With r2SCAN+rVV10, we obtain for LaPuBr5 (P21/m) an electron DOS effective mass of 3.8 mₑ, an effective density of states at the conduction band edge at 300 K of 1.8e+20 cm⁻³, a gap to the next-higher conduction band in the same spin channel of 0.00 eV, an absolute energy difference between the majority- and minority-spin conduction band edges of 0.42 eV, an effective hole mass of 11 mₑ and a hole DOS effective mass of 6.3 mₑ.

With r2SCAN+rVV10, we obtain for Rb2Hg2CrBr4 (I4/mmm) an electron DOS effective mass of 6.1 mₑ, an effective density of states at the conduction band edge at 300 K of 3.8e+20 cm⁻³, a gap to the next-higher conduction band in the same spin channel of 0.00 eV, an effective hole mass of 1.1 mₑ, a hole DOS effective mass of 1.2 mₑ and an effective DOS N_v (T = 300 K) of 3.3e+19 cm⁻³.